Simulation summary

zinc(II) oxide (P6$_3$mc), Sb replacing O at the I$_1$ fault, (0001) plane,, q = -1
functional: DFT (r2SCAN)
net atomic charge of Sb from Bader analysis, site nearest the fault plane: -0.65 e
distance between antimony and its closest atom, for Sb on the site nearest the fault plane: 2.432 Å
Bader charge on Sb in the bulk-like region far from the fault: -0.66 e
shortest interatomic distance to Sb at a site far from the fault: 2.433 Å

excess Sb atom dissolved in fluorosilicate glass (SiOF) at 7% F, q = 0 e, averaged over the simulation cells
functional: DFT (r2SCAN)
remark: the glass is a bond-switching model
Q$_{Bader}$(Sb) at the saddle point of the migration path: 0.19 e
net spin moment at the migration saddle point: 3 μB
shortest interatomic distance to Sb at the migration transition state: 2.81 Å
host strain energy at the saddle point of the hop: 1.11 eV

one antimony atom on free-standing monolayer 1H-MoSe$_2$ with a vacancy of one molybdenum and three of its selenium neighbours (cut from the upper face), at its adsorption site for approach from above
functional: r2SCAN+rVV10
Sb Bader charge: 0.24 e
site-projected moment of Sb (Hirshfeld scheme): 0.04 μB
total spin moment M$_{tot}$: 1 μB
d$_{min}$(Sb–Mo): 2.74 Å

Sb adatom on freestanding 1H-MoS$_2$ (monolayer) with one Mo atom substituted by Nb, as adsorbed
functional: r2SCAN+rVV10
Sb Bader charge: 0.57 e
site-projected moment of Sb (Hirshfeld scheme): 1.70 μB
total spin moment M$_{tot}$: 2 μB
d$_{min}$(Sb–S): 2.44 Å

single Sb atom on a freestanding h-BN sheet, one layer thick, with a divacancy, as adsorbed
functional: r2SCAN+rVV10
Sb Bader charge: 1.05 e
site-projected moment of Sb (Hirshfeld scheme): 0.23 μB
total spin moment M$_{tot}$: 1 μB
d$_{min}$(Sb–N): 2.10 Å
d$_{min}$(Sb–B): 2.37 Å

one Sb atom on free-standing monolayer 1H-WSe2 with O in place of one Se of the upper face, where it lands from above
functional: r2SCAN+rVV10
Sb Bader charge: 0.10 e
site-projected moment of Sb (Hirshfeld scheme): 2.62 μB
total spin moment M$_{tot}$: 3 μB
d$_{min}$(Sb–O): 3.07 Å

ruthenium metal (P6$_3$/mmc), Sb replacing Ru at the I$_1$ fault, (0001) plane,
functional: DFT (r2SCAN)
net atomic charge of Sb from Bader analysis, site nearest the fault plane: 0.36 e
distance between antimony and its closest atom, for Sb on the site nearest the fault plane: 2.729 Å
Bader charge on Sb in the bulk-like region far from the fault: 0.43 e
shortest interatomic distance to Sb at a site far from the fault: 2.705 Å
ΔV$_{rel}$ at a site remote from the fault plane: 5.9 Å^3

an extra Sb atom in porous organosilicate glass (SiCOH) with two methyl groups to three Si, charge 0, mean over cells' lowest sites
functional: DFT (r2SCAN)
remark: the glass is a bond-switching model
Sb Bader charge: 0.46 e
total spin moment M$_{tot}$: 1 μB

InN (P63mc), Sb on N's site at the inversion domain boundary of the type IDB* on (10-10), charge 0
functional: DFT (r2SCAN)
net atomic charge of Sb from Bader analysis, site nearest the fault plane: -0.81 e
distance between antimony and its closest atom, for Sb on the site nearest the fault plane: 2.603 Å
Bader charge on Sb in the bulk-like region far from the fault: -0.75 e
shortest interatomic distance to Sb at a site far from the fault: 2.615 Å
ΔV$_{rel}$ at a site remote from the fault plane: 25.9 Å^3

GaN (P63mc), Sb on Ga's site at the extrinsic stacking fault on (0001), charge 0
functional: DFT (r2SCAN)
net atomic charge of Sb from Bader analysis, site nearest the fault plane: 1.60 e
distance between antimony and its closest atom, for Sb on the site nearest the fault plane: 2.139 Å
Bader charge on Sb in the bulk-like region far from the fault: 1.59 e
shortest interatomic distance to Sb at a site far from the fault: 2.132 Å
ΔV$_{rel}$ at a site remote from the fault plane: 11.7 Å^3

indium(III) phosphide (F$\bar{4}$3m), Sb substituting for P at the (111) coherent twin boundary, rotational twin, charge state 0
functional: r2SCAN (VASP)
net atomic charge of Sb from Bader analysis, site nearest the fault plane: -0.5 e
distance from Sb on the site closest to the fault plane to its nearest In neighbor: 2.760 Å
off-center displacement of Sb at the site closest to the fault plane: 0.01 Å
Bader charge on Sb in the bulk-like region far from the fault: -0.5 e
shortest nearest-neighbour distance d(Sb–In) at a site remote from the fault: 2.760 Å
Sb off-site displacement (far from the fault plane): 0.00 Å

one Sb atom on free-standing pristine monolayer 1H-MoTe2, where it lands
functional: r2SCAN+rVV10
Sb Bader charge: -0.01 e
site-projected moment of Sb (Hirshfeld scheme): 0.86 μB
total spin moment M$_{tot}$: 1 μB
d$_{min}$(Sb–Te): 2.70 Å

added Sb atom in a-SiO$_2$, q = 0 e, averaged over the simulation cells
functional: DFT (r2SCAN)
remark: a learned potential made the glass
Bader atomic charge of Sb at the migration starting point: 0.42 e
initial-state total magnetic moment for migration: 2 μB
nearest-neighbour distance of Sb in the initial state of migration: 2.81 Å
elastic strain energy of the glass network at the start of migration: 2.64 eV

indium(III) antimonide (F$\bar{4}$3m), substitutional Sb on the In site at the (111) intrinsic stacking fault, q = 0
functional: r2SCAN (VASP)
net atomic charge of Sb from Bader analysis, site nearest the fault plane: 0.2 e
nearest-neighbor Sb–Sb distance at the site closest to the fault plane: 2.980 Å
off-center displacement of Sb at the site closest to the fault plane: 0.02 Å
Bader charge on Sb in the bulk-like region far from the fault: 0.2 e
shortest Sb–Sb neighbour distance d$_{min}$ at a site remote from the fault: 2.975 Å
Sb off-site displacement (far from the fault plane): 0.01 Å

added Sb atom in a-Si$_2$N$_2$O, charge state +3, ground-state site in each structural model, averaged over models
functional: DFT (r2SCAN)
remark: a learned potential made the glass; the guest binds to a flaw of the glass in some cells
Sb Bader charge: 1.87 e
total spin moment M$_{tot}$: 0 μB

one Sb atom on free-standing pristine monolayer GaSe, where it lands
functional: r2SCAN+rVV10
Sb Bader charge: 0.04 e
site-projected moment of Sb (Hirshfeld scheme): 2.71 μB
total spin moment M$_{tot}$: 3 μB
d$_{min}$(Sb–Se): 3.77 Å

baddeleyite (zirconium oxide), substitutional antimony impurity at the zirconium site (SbZr), charge -1, atom: Sb with 7 O at 2.04 to 2.60 Å, part of the defect
functional: DFT (r2SCAN)
ground-state q$_{Bader}$(Sb): 2.07 e

aluminium (Fm$\bar{3}$m), decohesion at a (111) layer of antimony atoms substituting for aluminum, Sb coverage 3.63 atoms nm⁻² or 1 per 4 primitive 1×1 cells, no net cell charge, cleavage through a 2.30 Å interlayer gap, Sb on the relaxed free surface after separation
functional: DFT (r2SCAN)
net Bader charge of antimony: -0.80 e
d$_{min}$(Sb-Al): 2.967 Å
height of antimony relative to the outermost substrate atom: 0.98 Å

beta-Si3N4 (P63/m), Sb on N's site, charge -2, on the N site with 3 Si at 1.73 to 1.74 Å, atom: Sb with 5 Si at 2.37 to 2.99 Å and 4 N at 2.71 to 2.99 Å, part of the defect
functional: DFT (r2SCAN)
ground-state q$_{Bader}$(Sb): -0.12 e